{"compound": "MgCd₃S₂TeSe", "space_group": "Pm", "system": "with the lattice vectors of MgZn₃S₂TeSe", "method": "DFT (LDA)", "mean electron effective mass [m_e]": 0.15}
{"compound": "SnSi₃O₆", "space_group": "R3", "system": "with the lattice vectors of SnGe₃O₆", "method": "rev-vdW-DF2", "remark": "doubtful", "mean electron effective mass [m_e]": 1.72}
{"compound": "Sr₂InBiO₂Te₃", "space_group": "Cm", "method": "r²SCAN+rVV10", "mean electron effective mass [m_e]": 0.43}
{"compound": "CrAlF6", "space_group": "R-3", "method": "DFT-PBEsol", "mean electron effective mass [m_e]": 3.47}